Simulation summary

Zr6Ti12O (No. 166), neutral missing Ti atom (VTi) (13-fold site), 38-atom supercell, elemental reference states | DFT-HSE06 (remark: doubtful: it includes the strain energy of another functional's geometry) | formation energy: 2.39 eV
LiO2 (Pa-3) | HISS | calculated band gap: 0.00 eV